Computed values

At the r2SCAN+rVV10 level, a (110)-oriented Al4 Ca1 surface (I4/mmm) shows a work function φ of 4.0 eV.

According to r2SCAN+rVV10, a (012)-oriented Ba2 Ga3 Ge1 surface (Fmmm) has a work function φ of 3.1 eV.

At the r2SCAN+rVV10 level, a (001)-oriented Ni4 Pt5 surface (C2/m) shows a work function φ of 4.8 eV.

At the r2SCAN level, a (100)-oriented L10 PtZn surface shows a work function φ of 4.3 eV.

At the r2SCAN level, a (121)-oriented B6 Cr2 Y1 surface (Immm) (spin-unpolarized) shows a work function φ of 4.3 eV.

At the r2SCAN level, a (01-13)-oriented Cu8 Ni1 surface (P-3m1) shows a work function φ of 4.9 eV.

According to r2SCAN+rVV10, a (331)-oriented C15 ScAl2 surface (Fd-3m) has a work function φ of 3.8 eV.

According to r2SCAN, a (211)-oriented Ga1 Re1 V6 surface (Pm-3) has a work function φ of 4.2 eV.